Calculated properties

Compound, Symmetry, Case, Functional, Shortest O-Si distance [Å], Shortest O-Mo distance [Å], Distance of O from the nearest ideal Si site [Å]
MoSi2, I4/mmm, "interstitial O, most stable site, O next to 2 Si and 2 Mo", r2SCAN meta-GGA, 1.79, 2.05, 1.66